Computed values

CsBiF4 in R-3m was studied in LDA, where its bulk elastic modulus equals 62 GPa.

Within r2SCAN, PbCs2GeI6 in Fm-3m is found to have a bulk elastic modulus of 19 GPa.